{"compound": "TaZrSr₂O₆", "space_group": "Fm3̄m, No. 225", "method": "DFT-PBEsol", "D(E) averaged from about 0.2 eV below to about 0.2 eV above EF [states/eV per atom]": 0.191, "G_Hill [GPa]": 82.44, "Hill-averaged Young's modulus [GPa]": 214.5, "elastic modulus C11 [GPa]": 373.7, "elastic modulus C12 [GPa]": 82.65, "elastic modulus C44 [GPa]": 55.27}
{"compound": "Cd₂Ba₂Sb₂O", "space_group": "I4/mmm, No. 139", "method": "N12", "D(E) averaged from about 0.2 eV below to about 0.2 eV above EF [states/eV per atom]": 0.250}
{"compound": "Al₅Ni₂Hf", "space_group": "I4/mmm, No. 139", "system": "-4.5% biaxial strain in the (001) plane", "method": "optB88-vdW", "D(E) averaged from about 0.2 eV below to about 0.2 eV above EF [states/eV per atom]": 0.271, "ΔE vs. the undeformed cell [meV per atom]": 46.84, "avg. in-plane stress (+ = tension) [GPa]": -12.49}
{"compound": "BaMg2LaFe", "space_group": "P4/mmm", "system": "+2% biaxial strain in the (001) plane, other dimensions held", "method": "AM05", "D(E) averaged from about 0.2 eV below to about 0.2 eV above EF [states/eV per atom]": 0.906}